Simulation summary

aluminum nitride (AlN), Ca replacing Al paired with Ga replacing Al (CaAl–GaAl), charge +1, spin 1, about C1 symmetry, nucleus: Al with 4 N at 1.86 to 1.91 Å, 5.27 Å from the atom with the most spin
functional: DD-PBE0 on HSE06 geometries
remark: the isotropic part lacks core polarization
a_iso(²⁷Al): -12.6 MHz
²⁷Al dipolar hyperfine coupling b (A∥ = a_iso + 2b): 0.49 MHz

α-alumina [#167], Mo interstitial (Mo_i), charge +2, spin 1, about S6 symmetry, nucleus: Al with 6 O at 1.82 to 2.00 Å, 3.71 Å from the atom with the most spin, mean of 6 alike
functional: PBEsol on HSE06 geometries
remark: the isotropic part lacks core polarization
a_iso(²⁷Al): 4.57 MHz
²⁷Al dipolar hyperfine coupling b (A∥ = a_iso + 2b): 0.60 MHz